First-principles data

TS of the Si(CH₃)₃ + OH abstraction channel in the gas-phase reaction of O atoms with SiH(CH₃)₃, triplet PES; ωB97X-D3(BJ); magnitude of the imaginary frequency 325 cm-1; Si-O distance (additional bond between the two reactants) 2.94 Å; Si-O Mayer bond order (additional bond between the two reactants) 0.15; total Hirshfeld charge on the first reactant's atoms 0.14 e; net spin population on the first reactant's atoms 0.37
bare W(110), reaction SiMe2Cl2 → SiC2H6* + Cl* + Cl* (in which further bonds part too; SiMe2Cl2 = dichlorodimethylsilane), 1.13 nm² cell, gas at 10 Pa; transition-state theory on rev-vdW-DF2//r²SCAN+rVV10 (remark: this method missed its lab check on sticking probabilities); Arrhenius activation energy of the reaction from the adsorbed state (250 °C) 0.37 eV; log10 of the rate constant of the reaction from the adsorbed state in s⁻¹ (250 °C) 8.6; log10 of the reaction probability per collision (250 °C) -2.1
amorphous InGaZnO4 of low density (5.24 g/cm³), O atom (bonded to 2 Ga and 1 Zn; 3.71 Å from the defect) at interstitial H (charge -1; as a hydroxyl; nearest metals Ga at 2.5 Å, In at 2.8 Å, Zn at 3.1 Å, Ga at 3.2 Å and Zn at 5.4 Å); HSE06 on r²SCAN geometries (remark: such values missed their lab check; a learned potential made the glass; it may ionize in a larger cell; metals trap two of the electrons, and in HSE06 such forms are almost never as stable as charge +1; includes a lasting rearrangement of the glass); quadrupole coupling C_Q of ¹⁷O 5.24 MHz
initially bare Si0.5Ge0.5(100), with buckled dimers (p(2×2)), after adsorbing 1.6 HF per nm², 1.23 nm² cell; r²SCAN+rVV10 (remark: one random arrangement of the alloy); mean Bader charge (added F bonded to 1 Si) -0.89 e; mean F-Si bond length (added F bonded to 1 Si) 1.613 Å
N diffusion into the Al-terminated Al₃Ta(110) surface, N areal density 1.4 nm⁻², from the energetically preferred site in the top 2.15 Å to that 2.15–4.3 Å below the surface; rev-vdW-DF2 (remark: not checked against measurements); overall barrier (without zero-point energy) 1.26 eV; zero-point correction to the barrier -0.01 eV; rate prefactor (300 °C) 4.9e+12 s⁻¹
SiMe2Cl2 adsorbed on amorphous SiO2 with 4.1 OH per nm², adsorbed without dissociation, 0.69/nm²; HSE06-D3//r²SCAN+rVV10 (remark: the same calculation in r2SCAN+rVV10 missed its lab check; one small patch, and a learned potential made the glass; the surface is metastable, as it has a lower form); adsorption energy (negative if bound) -0.94 eV
c-Si, Hᵢ center, charge state +1; r²SCAN; distance from H to Si (the 2 nearest Si) 1.58 Å; distance from H to Si (the 3rd to 8th nearest Si) 3.06 Å
a shorted capacitor of tetragonal (P4mm) PbTiO3 (001) between Pt(001) electrodes, 17 cation planes thick, ending in PbO, fcc Pt strained to fit the film, abrupt single-domain model, with Sr in place of all the outermost cations at its top interface, polarized toward the top interface, planes counted from the interface that the polarization points away from; r²SCAN+rVV10 (remark: not checked against measurements); mean cation Bader charge in cation plane 13 1.43 e; mean cation Bader charge in cation plane 14 2.31 e; mean cation Bader charge in cation plane 15 1.43 e; mean cation Bader charge in cation plane 16 2.27 e; mean cation Bader charge in cation plane 17 1.59 e
second transition state in the aqueous cleavage of the Si-O bond of Si(CH3)2F-OSiH3 (a cluster model of a low-k organosilicate) by OH⁻, 3 further explicit waters, etchant at 1 mol/L, associative path; at this point: Si-O breaks; ωB97M-V/SMD//B3LYP-D4; Si-O Wiberg bond order (bond to the leaving group) 0.20; intrinsic atomic orbital charge on the central Si 1.74 e; intrinsic atomic orbital charge on the leaving O -1.03 e
gas-phase reaction Hf(OiPr)4 + HF → HfF(OiPr)3 + iPrOH; transition-state theory on PBE0-D3(BJ) (remark: not checked against measurements; the reactants first form a complex; the barrier from the reactants' complex may be much higher); log10 of the rate per molecule in s⁻¹ under 100 Pa of the co-reactant (200 °C) 6.0; log10 of the rate per molecule in s⁻¹ under 100 Pa of the co-reactant (300 °C) 5.2; log10 of the rate per molecule in s⁻¹ under 100 Pa of the co-reactant (400 °C) 4.6
4H-SiC, Cu_Si center, 4H polytype, 1×10²⁰ cm⁻³ neutral defects on hexagonal Si sites, 3 unpaired electrons each, orientational average; HSE06 (partly with r²SCAN force constants) + T-matrix and Boltzmann transport (remark: the same calculation in r2SCAN missed its lab check; leaves out scattering by the defect's spin or reorientation; from a small supercell, whose images affect the defect strongly); lattice thermal conductivity at 200 K 347 W/(m K); lattice thermal conductivity at 400 K 148 W/(m K); lattice thermal conductivity at 600 K 101 W/(m K)
the gas-phase addition OsO4 + SiH4 → OsO2(SiH3O)(OH); CCSD(T)//ωB97X-D3(BJ) (remark: not checked against measurements); reaction enthalpy at 298 K -180.3 kJ/mol